Computed values

BiSnSr [Cm, monoclinic]
functional: r²SCAN+rVV10
volume per atom: 33.4 A^3/atom

Mg2FeNb2O8 [C2/c]
functional: r²SCAN+U
volume per atom: 11.2 A^3/atom

SrH₂Br₄ [I-42d, tetragonal]
functional: r²SCAN+rVV10
volume per atom: 25.2 A^3/atom

PaY₂K₂Se₆ [C2/m, monoclinic]
functional: r²SCAN+rVV10
volume per atom: 31.3 A^3/atom

CsPmMgTe3 [P21/m]
functional: r²SCAN+rVV10
volume per atom: 39.9 A^3/atom

Ag4GaSn [Imma]
functional: r²SCAN
volume per atom: 18.7 A^3/atom

C₁₈H₁₂N₂O₂Pt [P2₁/c, monoclinic]
functional: r²SCAN+rVV10
volume per atom: 9.6 A^3/atom

V₉Ta₄ [R-3m, rhombohedral]
functional: r²SCAN
volume per atom: 14.9 A^3/atom

PtFe₂ [Fd-3m, cubic]
functional: r²SCAN
volume per atom: 13.0 A^3/atom

NbPtGa [F-43m]
functional: r²SCAN
volume per atom: 18.2 A^3/atom

Fe₁₄WGe [Cmmm, orthorhombic]
functional: r²SCAN
volume per atom: 12.0 A^3/atom

Ni7P3 [R-3]
functional: r²SCAN
volume per atom: 11.2 A^3/atom

Ce6Pt11In14 [C2/m]
functional: r²SCAN
volume per atom: 21.7 A^3/atom

Ag₂RhSr₆ [P2₁/c, monoclinic]
functional: r²SCAN
volume per atom: 38.5 A^3/atom

calcium sulfhydrate [P-3m1, trigonal]
functional: r²SCAN+rVV10
volume per atom: 19.0 A^3/atom

FeZnAc₂O₆ [C2/m, monoclinic]
functional: r²SCAN+U
volume per atom: 12.5 A^3/atom

Bi₂CuTi₈ [C2/m, monoclinic]
functional: r²SCAN
volume per atom: 18.0 A^3/atom

Cu₄Pt₃Ni [Immm, orthorhombic]
functional: r²SCAN
volume per atom: 12.9 A^3/atom

tungsten(IV) telluride [P-6m2, hexagonal]
functional: r²SCAN+rVV10
volume per atom: 26.2 A^3/atom

strontium zinc oxysulfide [Pbca, orthorhombic]
functional: r²SCAN
volume per atom: 19.5 A^3/atom

In₂CuF₈ [C2/m, monoclinic]
functional: r²SCAN
volume per atom: 12.6 A^3/atom

Li2MgCr3(SO4)6 [P1]
functional: r²SCAN+U
volume per atom: 12.4 A^3/atom

Ru₄BiYb₃O₁₄ [R-3m, rhombohedral]
functional: r²SCAN
volume per atom: 11.9 A^3/atom

Al₂InRbBr₈ [R-3, rhombohedral]
functional: r²SCAN+rVV10
volume per atom: 33.9 A^3/atom